At the r2SCAN+rVV10 level, the reaction NH3(g) → NH2* + H* (dissociative adsorption; NH2 goes to the Si atom and H to the C atom) at an atom of a step's edge and a top atom bonded to it (bare Si and bare C) on otherwise hydrogen-covered (000-1) face of 4H-SiC with bilayer steps (lateral cell area of 2.62 nm²) shows a R(N-Si) in the transition-state geometry, new bond of 1.86 Å, a R(H-C) in the transition-state geometry, new bond of 1.59 Å, a TS bond length of the N–H bond that is cleaved of 1.26 Å and a lower bound on ν‡ (imaginary mode, absolute value) of 1410 cm-1.